Simulation summary

Hf(NMe2)4 adsorbed on a free sheet of graphene (coverage 0.77 per nm², intact) was studied in r²SCAN+rVV10, where its adsorbate net charge from Bader analysis equals 0.01 e and its ΔWF on adsorption equals -0.07 eV.

the CH3CNCH2 adsorbate on the Al/Ir-terminated IrAl(110) facet was studied in rev-vdW-DF2, where its q_ads (Bader) equals -0.78 e, its ΔΦ_ads at an area of 1.02 nm² per adsorbate equals -0.56 eV and its ω_max of the adsorbate (harmonic) equals 3027 1/cm.

Within r²SCAN+rVV10, (2,4-dimethylpentadienyl)(ethylcyclopentadienyl)ruthenium adsorbed on bare θ-TaN(0001), ending in Ta (coverage 1.12 per nm², intact) (remark: the program warned about an electronic state; partly dissociated, with a bond stretched by over 18%; the surface is metastable, as it has a lower form; at best metastable, as a reacted form is lower in r2SCAN+rVV10) is found to have an adsorbate net charge from Bader analysis of -2.69 e and a ΔWF on adsorption of -2.14 eV.

4-hydroxypent-3-en-2-one (acetylacetone enol) adsorbed on the bare RuO2 (110) facet (adsorbed without dissociation, 0.85/nm²) was studied in r²SCAN+rVV10 (remark: the slab's magnetism is unchecked; the slab's magnetism is probably much exaggerated; at best metastable, as a reacted form is lower in r2SCAN+rVV10), where its adsorbate net charge from Bader analysis equals 1.17 e, its ΔWF on adsorption equals -1.93 eV and its adsorbate magnetic moment, Hirshfeld spin analysis, magnitude equals 0.02 Bohr magnetons.